Simulation summary

| Crystal | Symmetry | System | Method | Energy of formation [eV per atom] |
|---|---|---|---|---|
| CrB-type scandium monosilicide | - | non-spin-polarized | DFT (PBE) | -0.84 |
| rhombohedral Lu3O4I | R-3m | - | DFT (r2SCAN) | -3.37 |
| cubic TmHg | Pm-3m | - | DFT (PBE) | -0.49 |
| orthorhombic Ba2FeSbO6 | Cmmm | - | PBE+U | -2.35 |